diamond-cubic Ge (Fd$\bar{3}$m, cubic), vacancy (Vac$_\text{Ge}$), at the measured lattice, charge -1, spin 1/2, about Cs symmetry, nucleus: Ge with 4 Ge at 2.45 to 2.49 Å, 2.49 Å from the atom with the most spin | r2SCAN on HSE06 geometries (remark: probably depends on the cell's size; sensitive to the k-mesh; the isotropic part lacks core polarization) | isotropic ⁷³Ge hyperfine constant: -8.75 MHz | ⁷³Ge dipolar hyperfine constant T (A∥ = a$_{iso}$ + 2T): -1.20 MHz